Simulation summary

| compound | case | method | remark | interlayer sliding barrier [meV per unit cell] | E_barrier/A for interlayer sliding [meV Å⁻²] | maximum interfacial shear stress between the sliding layers [MPa] |
|---|---|---|---|---|---|---|
| bilayer of MoSSe (Se-Mo-S from the bottom) over MoSSe (S-Mo-Se from the bottom) along the sliding path from AbA BcB to AbA CaC | vertical pressure Pz = 1 GPa, site labels in bottom-up order, uppercase anions | optB86b-vdW | not checked against measurements; sensitive to the choice of valence shells | 20.88 | 2.317 | 628 |